First-principles data

crystal & symmetry & system & method & remark & band gap (from the highest filled to the lowest empty level, so zero if the guest adds carriers, at r2SCAN's highest stress) [eV] \\
\hline
GaAs & F-43m & ordered alloy with B on 1 of 8 Ga sites, neutral Ga7BAs8 cell of symmetry F-43m, in tension along [111], other stresses relaxed & HSE06 on r²SCAN geometries & the structure may change to another form before the highest stress; on a coarse k-mesh that may miss the band edges & 0.00 \\